At the LDA level, the (100) surface of Pb4CdS5 [Immm] (8.2 Å film) shows a calculated smallest direct gap of 1.255 eV.

At the WC level, the (100) LiRbCl2 surface [P4/nmm, no. 129] (film thickness 11.8 Å) shows a calculated band gap of 4.88 eV.

At the GGA-PBEsol level, a Cd(As) center in NbAs [I41md, no. 109] (1-in-18 replacement) shows a calculated gap between filled and empty levels of 0.000 eV.

According to v2-sregTM, the (11-20) Zr3C2 surface [R-3m, no. 166] (film thickness 9.9 Å) has a work function of 3.14 eV.

According to GGA-PBEsol, the (010) Zn3Hg2S5 surface [Imm2, no. 44] (film thickness 9.9 Å) has a surface energy of 0.30 J/m².

At the r²SCAN level, Mo2W3TaN6 [P3m1, no. 156] shows a lattice constant a of 2.959 Å and a lattice constant c of 18.86 Å.

According to r²SCAN, the (100) BiIn2Ti5 surface [I4/mmm, no. 139] (film thickness 10.4 Å) has a surface energy of 1.37 J/m².

At the r²SCAN level, Cu2Rh3CoMo2 [C222, no. 21] shows a mean distance from Co to its 12 nearest neighbours of 2.641 Å.